{"compound": "CaMg2CrN4", "space_group": "Pmn21", "method": "r2SCAN meta-GGA", "elastic constant (C11) [GPa]": 194, "elastic constant (C12) [GPa]": 122, "elastic constant (C13) [GPa]": 100, "elastic constant (C22) [GPa]": 164, "elastic constant (C23) [GPa]": 68.8, "elastic constant (C33) [GPa]": 171}
{"compound": "Sc3Ni4Sn2Si2", "space_group": "Immm", "method": "r2SCAN meta-GGA", "field gradient Vzz (Si) [×10²¹ V/m²]": 2.47, "field gradient's asymmetry (Si)": 0.99}
{"compound": "V6MnSi", "space_group": "Pm-3", "method": "r2SCAN meta-GGA", "elastic constant (C11) [GPa]": 328, "elastic constant (C12) [GPa]": 94.3, "elastic constant (C44) [GPa]": 99.0}
{"compound": "Cs2BeO2", "space_group": "P21/c", "method": "r²SCAN+SOC", "valence spin splitting [meV]": 0.00, "valence spin splitting coefficient α [eV Å]": 0.00, "conduction spin splitting [meV]": 0.00, "conduction spin splitting coefficient α [eV Å]": 0.00}
{"compound": "Na3MnSc3Se8", "space_group": "R-3m", "method": "r2SCAN meta-GGA", "volume [Å³/atom]": 23.8}
{"compound": "La6Mg5In", "space_group": "Cmmm", "method": "r2SCAN meta-GGA", "mean Bader charge (La) [e]": 0.76, "mean Bader charge (Mg) [e]": -0.57, "mean Bader charge (In) [e]": -1.71}
{"compound": "CaAgZn3", "space_group": "I4mm", "method": "r2SCAN meta-GGA", "states at the Fermi level per eV per atom of its element (Ca 3d)": 0.72, "states at the Fermi level per eV per atom of its element (Ag 4d)": 0.041, "states at the Fermi level per eV per atom of its element (Zn 3d)": 0.007}
{"compound": "RbNa2Cu3As2", "space_group": "R-3m", "method": "r2SCAN meta-GGA", "elastic constant (C11) [GPa]": 62.3, "elastic constant (C12) [GPa]": 19.9, "elastic constant (C13) [GPa]": 22.2, "elastic constant (C33) [GPa]": 28.9, "elastic constant (C44) [GPa]": 29.9, "elastic constant (C14) [GPa]": -6.5}
{"compound": "AgCmSe2", "space_group": "P-421m", "method": "r²SCAN+rVV10", "sizes of spin moments (with spin-orbit coupling, Cm) [μB]": 6.56}
{"compound": "NaScCrCl6", "space_group": "C2/c", "method": "r²SCAN+U+rVV10", "mean Bader charge (Na) [e]": 0.89, "mean Bader charge (Sc) [e]": 2.02, "mean Bader charge (Cr) [e]": 1.40, "mean Bader charge (Cl) [e]": -0.72}
{"compound": "Ta3V2W4", "space_group": "P-3m1", "method": "r2SCAN meta-GGA", "colour CIELAB (L*)": 80, "colour CIELAB (a*)": 1, "colour CIELAB (b*)": 1, "colour CIELAB (C*)": 2}
{"compound": "LaRuSn2", "space_group": "Cmcm", "system": "99Ru Mössbauer spectroscopy", "method": "r2SCAN meta-GGA", "isomer shift against Ru metal (Ru) [mm/s]": -0.48, "quadrupole coupling (Ru) [mm/s]": -0.37, "field gradient Vzz (Ru) [×10²¹ V/m²]": -4.76, "field gradient's asymmetry (Ru)": 0.86}
{"compound": "C18H24K2O8S2", "space_group": "P-1", "method": "r²SCAN+rVV10", "bulk over shear modulus": 2.13, "longitudinal sound speed [km/s]": 4.16, "transverse sound speed [km/s]": 2.24, "mean sound speed [km/s]": 2.50, "Debye temperature [K]": 349, "minimum lattice thermal conductivity [W/(m K)]": 1.1}
{"compound": "C12H12BiI3N2", "space_group": "P-1", "method": "r²SCAN+rVV10", "mean electron effective mass [m_e]": 1.50}
{"compound": "Fe2MnGe", "space_group": "F-43m", "method": "r2SCAN meta-GGA", "interband ε2 (0.5 eV)": 37, "interband ε2 (0.75 eV)": 27, "interband ε2 (1 eV)": 16, "interband ε2 (1.25 eV)": 14, "interband ε2 (1.5 eV)": 14, "interband ε2 (2 eV)": 17}
{"compound": "HgIn4P4S", "space_group": "R3m", "method": "r²SCAN+rVV10", "mean Bader basin volume (Hg) [Å³]": 26.0, "mean Bader basin volume (In) [Å³]": 21.2, "mean Bader basin volume (P) [Å³]": 29.1, "mean Bader basin volume (S) [Å³]": 27.7}